Computed values

At the PBE level, the calcium samarium nickel silicide Ca₂Sm₂Ni₄Si₃ in Cmcm, No. 63 shows a volume of 18.8 Å³/atom.
At the EAM (force field) level, intermetallic Fe₃Co₂Pd in P3̄m1, No. 164 shows a volume of 11.9 Å³/atom.